Computed values

crystal; symmetry; system; method; remark; highest-frequency Γ mode without LO–TO splitting [cm⁻¹]; experimental value
rutile titania; -; -0.75% biaxial strain in the (001) plane; PET-OMat-S (machine-learned potential); without LO-TO splitting; 782; unstrained TiO2 (rutile, P42/mnm): highest zone-centre phonon = 826 cm⁻¹ (Raman-active B2g mode)
CoAl5; P4/mmm; -; EAM (force field); without LO-TO splitting; 297; -